Crystal; Space group; System; Method; Remark; Result
A-type La₂O₃; -; nearest-neighbor N_O–Ge_La pair, charge +1, spin 1/2, on the O site with 4 La at a mean 2.39 Å, about C1 symmetry, nucleus: La with 6 O at 2.35 to 2.75 Å and 1 N at 2.61 Å, 2.61 Å from the atom with the most spin; HSE06 hybrid DFT; "this charge is never the stable one; the isotropic part lacks core polarization"; "¹³⁹La Fermi contact hyperfine coupling 2.57 MHz; ¹³⁹La dipolar hyperfine term A_dip (A∥ = A_iso + 2A_dip) 7.66 MHz"
cubic GaP; -; nearest-neighbor Hᵢ–Va_P pair, charge +2, C3v symmetry, local vibrational mode: the highest of 2, mainly a stretch of Ga-H; HSE06 at r2SCAN's lattice; -; harmonic wavenumber for a supercell of 64 lattice sites with single-k-point sampling 1528 cm-1
4H-SiC(0001), with one OH on each top Si atom; -; "surface O atom (bonded to H and Si, and to Al of the adsorbate; donating an H bond to O; 0.1 Å above the adsorbate-free surface's top heavy atom) beside intact adsorbed AlMe3, coverage 1.02 per nm²"; r2SCAN ΔSCF on r2SCAN+rVV10 geometries; "its lab check passed, but had no case like this; an idealized termination"; binding energy E_b of the oxygen 1s level with respect to the vacuum level of the surface without adsorbates (calibrated to one measured line) 537.34 eV
monoclinic Ga₂O₃; -; nearest-neighbor Va_Ga–Hf_Ga pair, Ga sites with 4 O ligands, mean bond length 1.84 Å, and 4 O ligands, mean bond length 1.84 Å, net spin moment 2 μB when the charge is 0 and 1 μB when it is -1; DD-r2SCAN; "it has rearranged away from the named sites; one charge is never the lowest (negative U)"; "ΔQ (0/-1) 2.74 amu^½ Å; largest atomic displacement between the 0 and -1 charge states 0.21 Å"
pyridine adsorbed on GaAs(110), with one OH on each top Ga and one H on each top As; -; coverage 0.74 per nm², intact; r2SCAN+rVV10; "not checked against measurements; the surface is metastable, as it has a lower form"; binding energy to the surface (negative if bound) -0.74 eV
3C-SiC (F-43m) with Pb on 3.12% of the C sites (1.5×10²¹ cm⁻³); -; periodic array of neutral dopants, at the undoped r2SCAN lattice; r2SCAN meta-GGA; not checked against measurements; "average relative change in lattice parameter for an unconstrained cell 1.280 %; ratio of linear lattice strain to dopant concentration, ε/N 8.47 Å3; calculated bandgap shift caused solely by the dopants' lattice strain 0.025 eV"
F on O's site in amorphous In-Ga oxide (In:Ga = 1:2); -; at an O site originally bonded to Ga at 1.90 Å, Ga at 1.90 Å, Ga at 1.97 Å, In at 2.54 Å; DD-PBE0; "a learned potential made the glass; not checked against measurements; one site in one model"; Fermi level, counted upwards from the conduction band minimum, at which the ion takes two electrons and parts into a neutral O vacancy and a distant ion (charge +1) 0.03 eV
amorphous Ga-Zn oxide (Ga:Zn = 1:1); -; "O atom (bonded to 2 Ga and 1 Zn; 3.42 Å from the defect) at an O vacancy holding one H (charge -1; as H on metal; the missing O was bonded to 1 Ga and 2 Zn; nearest metals Zn at 1.5 Å, Zn at 2.1 Å, Ga at 2.7 Å, Ga at 2.9 Å and Ga at 3.4 Å)"; LAK on r2SCAN geometries; "such values missed their lab check; a learned potential made the glass; metals trap two of the electrons"; ¹⁷O C_Q 4.52 MHz
CH3OH adsorbed on Rh(111) precovered with 11.9 F per nm²; -; 1.01 nm² cell; rev-vdW-DF2; this method missed its lab check on clean surfaces; "ΔE_ads (negative for stable adsorption) -1.44 eV; adsorption energy relative to that on the clean surface (positive = destabilized) -0.78 eV"
alpha-TeO₂; P4₁2₁2, #92; Agᵢ; HSE06 hybrid DFT; "a lower state may be missing; less sure for a partly filled d or f shell; a charge may not be stable; the carriers may be the host's own; the host's gap may be too narrow; this method missed its lab check"; "ε(+3/+2) − E_v 0.10 eV; E_c − ε(+3/+2) 4.10 eV"
(0001) surface of LaF₃; -; ligand transfer F* + BF2Cl → Cl* + BF3, which hands Cl to a top La atom (originally bonded to 9 F), surface unit cell of 1.33 nm²; transition-state theory on rev-vdW-DF2//r2SCAN+rVV10; "r2SCAN+rVV10 missed its lab check on barriers; a higher saddle may lie on the way; a lower path may exist; the products lie above the transition state"; "log10(k/s⁻¹) from the adsorbed state at 150 °C 9.8; log10(k/s⁻¹) from the adsorbed state at 250 °C 10.5; log10(k/s⁻¹) from the adsorbed state at 350 °C 11.0"
acid dissociation [Co(C₆H₆O₇)(H₂O)₃]⁺ ⇌ [Co(C₆H₅O₇)(H₂O)₃] + H⁺ in water; -; ligand, in any protonation state: citrate; LC-ωPBE-D3(BJ)/SMD//B3LYP-D4 with no outer waters and a literature proton hydration energy; "the same calculation in ωB97M-V/SMD missed its lab check; the method's mean absolute error on like measurements is 4.1 log units; a species may have a lower form"; acid dissociation exponent at 25 °C -3.4
gaseous CoCp(py); -; name: (cyclopentadienyl)(pyridine)cobalt; ωB97M-V//ωB97X-D3(BJ); spin-contaminated; "C 2p AO contribution to the excess-electron MO (optimized anion) 61 %; N 2p AO contribution to the excess-electron MO (optimized anion) 21 %; Co 3d AO contribution to the excess-electron MO (optimized anion) 14 %; r_rms (added-electron orbital, anion at its optimized geometry) 2.2 Å"
Se-doped InSb (F-43m, 2.3×10²⁰ cm⁻³, 1.56% of Sb sites substituted); -; neutral dopants in a periodic supercell, lattice constants fixed at the undoped r2SCAN+rVV10 values, without SOC; LAK on r2SCAN geometries; not checked against measurements; free-electron count per dopant 1
an adatom of Sn on free-standing monolayer 1T-HfS2; -; -; HSE06 hybrid DFT; such sites, shapes and spins missed their lab check; "N_↑ − N_↓ (q = +2) 0.0 μB; d_NN(Sn–S), q = +2 2.64 Å; vertical height of Sn above the outermost atomic layer of the monolayer, charge state +2 1.70 Å; Bader charge of the Sn atom in charge state +2 1.22 e; N_↑ − N_↓ (q = +1) 1 μB; d_NN(Sn–S), q = +1 2.62 Å"
H_i in amorphous InGaZnO₄ with a low mass density of 4.75 g/cm³; -; sample #1 (168 atoms), Fermi level at the CBM, relative to ½H₂; r2SCAN meta-GGA; "a learned potential made the glass; the activation energy is too high, to judge by measurements"; ΔE_f(min) + ΔE_m(long-range) for charge state +1 0.23 eV